Simulation summary

Formula & Space group & Case & expt. & Theory & Remark & Result \\
\hline
half-Heusler HfPdSn & - & - & - & GGA-PBEsol & - & calculated energy band gap 0.41 eV \\
ilmenite-type zinc metastannate & - & - & - & MACE-MPA-0 (machine-learned potential) & - & average volume per atom 11.9 Å^3/atom \\
boron arsenide & No. 216 & on the lattice of BP & unstrained BAs (zincblende, F-43m): refractive index 3.29 (298 K) & GGA-PBEsol & - & mean electronic dielectric constant ε∞ 9.374; direction-averaged n(0) 3.062; birefringence Δn (ne − no) 0.000 \\
SSe3W2 & No. 6 & - & - & r²SCAN & doubtful: it includes the strain energy of another functional's geometry & relative energy vs. Cm ordering 2.180 meV atom⁻¹ \\
vanadium disulfide & No. 74 & - & - & DFT-LDA & - & total magnetic moment per atom 0.30 Bohr magnetons per atom \\
CsCl-type MgPd & - & - & - & SevenNet-l3i5 (machine-learned potential) & without LO-TO splitting & highest phonon wavenumber at q = 0 (without LO–TO splitting) 199 cm-1 \\
AlAuSn2 & No. 164 & - & - & GGA-PBEsol & - & DOS within ~0.2 eV of EF 0.386 states/eV per atom; mean carrier speed at the Fermi energy 7.351 10⁵ m/s \\
FeMnNiPd & No. 25 & - & - & RPBE & - & total magnetic moment per atom 1.93 Bohr magnetons per atom \\